Within r²SCAN+rVV10, the reaction Sb(CH3)3(g) → Sb(CH3)2* + CH3* (dissociative adsorption; Sb(CH3)2 goes to the Sb atom and CH3 to the In atom) at two bonded surface atoms (bare In and bare Sb) on unpassivated clean InSb(110) surface (periodic surface cell, 1.80 nm²) is found to have a Bader charge on the reacting In atom in the transition state of 0.58 e and a Bader charge on the reacting C atom in the transition state of -0.35 e.
Within DFT (r2SCAN), an O atom (bonded to 4 In at 2.08 to 2.29 Å) in amorphous indium zinc oxide with an atomic In:Zn ratio of 2:1 (quenched, defect-free, sample ID 3) (remark: such values missed their lab check; a learned potential made the glass) is found to have an electric quadrupole coupling constant C_Q of the O-17 nucleus of 2.63 MHz and an asymmetry parameter η of the electric field gradient tensor of 0.43.
Within DFT (r2SCAN), an In atom (bonded to 6 O; 3.04 Å from the defect) at interstitial H (charge -1; as a hydroxyl; nearest metals In at 2.6 Å, Zn at 2.8 Å, In at 2.8 Å, In at 2.9 Å and In at 3.0 Å) in non-crystalline In–Ga–Zn oxide with [In]:[Ga]:[Zn] = 3:1:1 (remark: not checked against measurements; a learned potential made the glass; it may ionize in a larger cell; metals trap two of the electrons, and in HSE06 such forms are almost never as stable as charge +1; includes a lasting rearrangement of the glass; without the cell's charged background, about 0.2 eV higher per unit of positive charge; with the core hole its sign may differ) is found to have an initial-state In 1s binding energy relative to the average for indium in the defect-free film of -0.04 eV and an initial-state contribution to the In 1s binding energy shift, referenced to the same atom with no defect present of 0.13 eV.
Within HSE06+D3(BJ)//r²SCAN+rVV10, isolated Zn_ad on Cl:Si(100)-(2×1) (one Si–Cl bond per dimer atom) (remark: the same calculation in r2SCAN+rVV10 missed its lab check on metal adatoms) is found to have an adsorption energy referenced to the isolated gas-phase atom (negative if bound) of -0.398 eV.
Within ωB97X-D3(BJ), the SiHCl(OCH₃)₂ + CH₃OH → SiH(OCH₃)₃ + HCl protolysis transition state in the gas phase (on the singlet potential energy surface) is found to have a d(Si–Cl) of the breaking bond of 2.51 angstrom, a Si-Cl Mayer bond order (breaking bond) of 0.57, a d(H–O) of the breaking bond of 1.01 angstrom, a H-O Mayer bond order (breaking bond) of 0.77, a distance between the Si and O atoms of the bond being made of 1.81 angstrom and a Mayer bond order of the forming Si-O bond of 0.73.
Within ωB97X-D3(BJ), the gas-phase ligand exchange via proton transfer MoI₄ + HN(CH₃)₂ → Mo(N(CH₃)₂)I3 + HI is found to have a bond length r(Mo–I) (reactant 1, reacting bond) of 2.53 angstrom, a MBO(Mo–I) for the reacting bond in the first reactant of 1.28, a Hirshfeld charge q_Mo in reactant 1 of 0.34 e, a H–N bond length (reacting bond, second reactant) of 1.01 angstrom and a Mayer's bond order for the reacting hydrogen-nitrogen bond in the second-listed reactant of 0.98.
Within ωB97M-V/SMD//B3LYP-D4 with no outer waters and a literature proton hydration energy, the [TiF₂(H₂O)₄]²⁺ + e⁻ ⇌ [TiF₂(H₂O)₄]⁺ couple (aq) (remark: this method missed its lab check; the method's mean absolute error on like measurements is 0.49 V) is found to have a standard reduction potential vs. SHE of 1.25 V.
the elementary step Mo(C₆H₆)₂* → Mo(C₆H₆)* + C₆H₆* on the Si-terminated tetragonal MoSi₂(112) slab bearing 3.6 N(CH₃)₂ species per nm² (cell cross-section 1.65 nm^2) was studied in rev-vdW-DF2 (remark: this method missed its lab check on clean surfaces' barriers; the barrier may be too high, as the path starts above the reactants' lowest state; the clean surface's value is doubtful; only an estimate, as no saddle converged; it binds differently on the clean surface), where its change in transition-state energy from the clean surface, with both energies relative to the gas equals 0.49 eV.